Simulation summary

According to DFT-r2SCAN, F at the Σ3 (112)[1-10] symmetric tilt grain boundary in bcc Ta (most stable interstitial site, one solute atom per 0.80 nm²) (remark: this method missed its lab check) has an impurity segregation energy, bulk Ta interstitial site as zero (negative = exothermic segregation) of -0.27 eV.